DFT results

With r2SCAN, we obtain for the C$_\text{Si}$-F$_\text{i}$ complex in elemental silicon (Si) (charge +1, C1 but nearly Cs symmetry, local vibrational mode: the 3rd highest of 4, mainly a stretch of Si-F) a harmonic vibrational frequency shift on substituting ¹³C for the defect's ¹²C of -2.2 cm-1 and an isotopic shift Δν in the harmonic approximation (³⁰Si relative to ²⁸Si at a site 1.73 Å from the F of the defect) of -4.3 cm-1. With r2SCAN, we obtain for the Ga$_\text{Si}$-C$_\text{i}$ complex in 4H-carborundum (4H polytype, charge -1, Cs symmetry, local vibrational mode: the 2nd highest of 2, in a phonon gap) (remark: its lab check passed, but had no case like this) a harmonic vibrational frequency shift on substituting ¹³C for the defect's ¹²C of -3.1 cm-1.